α-cristobalite SiO<sub>2</sub>(101) slab bearing 4.9 single silanols (≡Si-OH) per square nanometer of surface, band of the antisymmetric C-H stretch of CH2 bonded to C and N (2 modes per cell) at the reacting site after the step O-SiMe3* + SiH2(NEt2)2 → O-SiH2(NEt2)* + SiMe3(NEt2) (earlier: SiMe3(NMe2) binds at O-H and loses NMe2 as HNMe2), lateral cell size 1.6 nm² | rev-vdW-DF2 (remark: such values missed their lab check in r2SCAN+rVV10; the product may have lower forms) | intensity-weighted band centre (harmonic): 2983 1/cm
clean Mo(110), band of the symmetric Mo-O stretch of OH bonded to three Mo (one mode per cell) at the reacting site before the step OH* → O* + H* (earlier: OH is adsorbed alone), lateral cell size 1.1 nm² | PBEsol (remark: such values missed their lab check in r2SCAN+rVV10) | harmonic vibrational frequency: 456 1/cm
(111) face of silicon with one OH grafted onto each outermost silicon atom, band of the O-H stretch of weakly hydrogen-bonded OH bonded to Si (one mode per cell) at the reacting site after the step O-H* + HfCl4 → O-HfCl3* + HCl, lateral cell size 1.2 nm² | PBEsol (remark: an idealized termination; the product may have lower forms) | harmonic vibrational frequency: 3396 1/cm
theta-Al<sub>2</sub>O<sub>3</sub>, nitrogen–nitrogen defect pair (NO–NO), charge +2, at a 3-fold site of O, Ci symmetry, local vibrational mode: the only one, mainly a stretch of N-N | PBEsol at r2SCAN's lattice (remark: its lab check passed, but had no case like this) | harmonic frequency: 1489 1/cm
HfO<sub>2</sub>(001) (monoclinic, hydroxylated, 7.6 bridging OH/nm²), band of the Hf-O stretch of O bonded to three Hf (mixed with the antisymmetric Hf-O stretch of OH bonded to two Hf; antisymmetric Hf-O stretch of O bonded to three Hf; the higher in wavenumber of 2 such; one mode per cell) at the reacting site after the step O-H* + O-HfCl3* → (O)2HfCl2* + HCl (earlier: HfCl4 binds at O-H and loses Cl as HCl; one surface proton had also moved), lateral cell size 1.1 nm² | r2SCAN+rVV10 (remark: such values missed their lab check in r2SCAN+rVV10; the product may have lower forms; less sure, as it couples to atoms that were held) | harmonic vibrational frequency: 450 1/cm
amorphous Si3N4 with 4.3 NH2 and 4.3 NH per nm², band of the symmetric N-H stretch of NH2 bonded to Si (2 modes per cell) at the reacting site before the step N-H* + Hf(NMe2)4 → N-Hf(NMe2)3* + HNMe2, 1.2 nm² cell | PBEsol (remark: such values missed their lab check in r2SCAN+rVV10; one small patch, and a learned potential made the glass) | intensity-weighted band centre (harmonic): 3405 1/cm